Computed values

1. β-gallium sesquioxide (C2/m), Nb_Ga, octahedral Ga site, charge +1, 1 unpaired electron, no free-carrier scattering, 1e20 defects/cm³: HSE06 (partly with r²SCAN force constants) + T-matrix and Boltzmann transport (remark: the same calculation in r2SCAN missed its lab check on dopants that give free carriers; the defect's scattering is probably a little low; leaves out scattering by the defect's spin or reorientation; the longest shear waves are probably too slow) average inverse relaxation time for phonon-defect scattering at 1 THz 0.089 ns⁻¹
2. beta-trisilicon tetranitride, P_N, 6h N site, charge -2, P relaxed off the site, no free-carrier scattering, 1e20 defects/cm³: PBEsol (partly with r²SCAN force constants) + T-matrix and Boltzmann transport (remark: the same calculation in r2SCAN missed its lab check on dopants that give free carriers; the defect's scattering is probably a little low; this method makes the pure crystal's conductivity far too high) average inverse relaxation time for phonon-defect scattering at 2 THz 1.2 ns⁻¹, average inverse relaxation time for phonon-defect scattering at 3 THz 13 ns⁻¹, average inverse relaxation time for phonon-defect scattering at 4 THz 75 ns⁻¹, average inverse relaxation time for phonon-defect scattering at 6 THz 210 ns⁻¹, average inverse relaxation time for phonon-defect scattering at 8 THz 220 ns⁻¹, average inverse relaxation time for phonon-defect scattering at 12 THz 190 ns⁻¹